Calculated properties

r2SCAN gives W at the Σ11 (332)[1-10] symmetric tilt grain boundary in fcc Cu (one solute atom per 1.20 nm²) (remark: not checked against measurements) an energy change on moving the solute from a substitutional site in bulk Cu to the free-surface site where cleavage leaves it of 0.55 eV.

r2SCAN predicts that Re at the coincidence interface of Cu(111) with bcc Ta(110) (interfacial solute density of one atom per 0.78 nm², 14:10 surface cells in coincidence at 10.2°, tantalum layer strained by 3.1% and -2.7%) (remark: not checked against measurements; an idealized interface, with no sites tried inside the Ta; the conductor would break within itself first) has a fracture-surface segregation energy of a solute in Cu, from a bulk substitutional site to the Cu fracture surface, negative if bound of 0.02 eV.

r2SCAN gives Fe at the coincidence interface of Cu(111) with Ti-terminated TiN(111) (one solute atom per 0.66 nm², matched at 4:3 surface cells, rotated by 30°, TiN strained by -2.4% and -2.4%) (remark: not checked against measurements; an idealized interface, with no sites tried inside the TiN; the conductor would break within itself first) a fracture-surface segregation energy of a solute in Cu, from a bulk substitutional site to the Cu fracture surface, negative if bound of -0.01 eV.